Computed values

With DFT (PBEsol), we obtain for a (001)-oriented rock-salt KF surface (d_slab = 21.3 Å) a surface energy γ of 0.19 J/m^2.

With PET-OMAD-S (machine-learned potential), we obtain for a (111)-oriented cubic NiSi2 surface (#225) (d_slab = 9.4 Å) a surface energy γ of 1.16 J/m^2.

Calculations on the (100) surface of LaNiBN (P4/nmm) (5.6 Å film) with SevenNet-l3i5 (machine-learned potential) yield a surface energy γ of 1.33 J/m^2.

With PET-MAD-S 1.6 (machine-learned potential), we obtain for the (001) surface of SnC (Pnnm) (3.5 Å film) a surface energy γ of 0.55 J/m^2.

With revPBE+D3(BJ), we obtain for a (111)-oriented antifluorite Li2S surface (#225) (d_slab = 6.6 Å) (remark: doubtful: it includes the strain energy of another functional's geometry) a surface energy γ of 0.77 J/m^2.

With DFT (PBEsol), we obtain for a (111)-oriented cubic Ru3Pt surface (#221) (d_slab = 6.6 Å) a surface energy γ of 2.52 J/m^2.

With CHGNet 0.3.0 (machine-learned potential), we obtain for a (11-20)-oriented rhombohedral ordered Al0.5In0.5N surface (#160) (d_slab = 9.9 Å) a surface energy γ of 0.80 J/m^2.

With WC, we obtain for a (0001)-oriented hcp Ni surface (#194) (d_slab = 16.3 Å) (remark: doubtful: it includes the strain energy of another functional's geometry) a surface energy γ of 2.18 J/m^2. Experimentally, Ni (Fm-3m) has a mean surface energy of 2.28 J/m² (solid-vapor surface).

Calculations on a (10-10)-oriented trigonal Sc2InN3 surface (#164) (d_slab = 11.1 Å) with DFT (PBEsol) yield a surface energy γ of 2.91 J/m^2.

Calculations on the (010) surface of CoNiF4 (Cmmm) (13.3 Å film) with DFT (PBE) yield a surface energy γ of 0.46 J/m^2.

Calculations on the (001) surface of rutile MoO2 (P42/mnm) (5.4 Å film) with DFT (PBEsol) yield a surface energy γ of 1.48 J/m^2.

With DFT (PBE), we obtain for a (110)-oriented orthorhombic ordered Hf0.5Ti0.5Si2 surface (#22) (d_slab = 8.5 Å) a surface energy γ of 2.09 J/m^2.

Calculations on a (001)-oriented orthorhombic Hf3C2N surface (#71) (d_slab = 9.7 Å) with SevenNet-0 (machine-learned potential) yield a surface energy γ of 3.21 J/m^2.

With DFT (PBE), we obtain for a (110)-oriented cubic VNiSi surface (#216) (d_slab = 3.9 Å) a surface energy γ of 1.96 J/m^2.

With DFT (r2SCAN), we obtain for a (110)-oriented tetragonal NbCo2Al surface (#123) (d_slab = 7.9 Å) (remark: doubtful: it includes the strain energy of another functional's geometry) a surface energy γ of 2.61 J/m^2.

Calculations on a (11-20)-oriented rhombohedral ordered Ga0.4Al0.6As surface (#160) (d_slab = 4.1 Å) with DFT (PBEsol) (remark: doubtful: it includes the strain energy of another functional's geometry) yield a surface energy γ of 0.66 J/m^2.

With PET-OMAD-S (machine-learned potential), we obtain for a (010)-oriented orthorhombic Ta2NbC3 surface (#71) (d_slab = 4.5 Å) a surface energy γ of 1.74 J/m^2.

With DFT (PBE), we obtain for a (100)-oriented tetragonal FeNi2 surface (#139) (d_slab = 3.8 Å) a surface energy γ of 2.31 J/m^2.

With DFT (r2SCAN), we obtain for a (11-20)-oriented rhombohedral Hg2AsI surface (#160) (d_slab = 8.9 Å) (remark: doubtful: it includes the strain energy of another functional's geometry) a surface energy γ of 0.07 J/m^2.

With PET-OMat-S (machine-learned potential), we obtain for the (110) surface of Y2Sc3N5 (I4/mmm) (4.7 Å film) a surface energy γ of 0.94 J/m^2.

Calculations on a (001)-oriented pyrite-type PtSb2 surface (d_slab = 12.9 Å) with DFT (PBEsol) yield a surface energy γ of 0.92 J/m^2.

With DFT-LDA, we obtain for the (110) surface of MgIn (P4/mmm) (9.1 Å film) (remark: doubtful: it includes the strain energy of another functional's geometry) a surface energy γ of 0.70 J/m^2.

With RPBE, we obtain for the (0001) surface of 4H-Au (P63/mmc) (7.2 Å film) (remark: doubtful: it includes the strain energy of another functional's geometry) a surface energy γ of 0.38 J/m^2. When Au (fcc, Fm-3m) is measured, the mean surface energy is 1.4 J/m².

With DFT (PBEsol), we obtain for the (100) surface of PdNi5 (C2/m) (11.3 Å film) a surface energy γ of 2.46 J/m^2.